According to revPBE, La$_2$Ni$_4$Si$_3$Ge (Amm2) (remark: doubtful: it includes the strain energy of another functional's geometry) has an energy of mixing from LaNi2Ge2 and LaNi2Si2 in the I4/mmm structure of -1.634 meV/atom.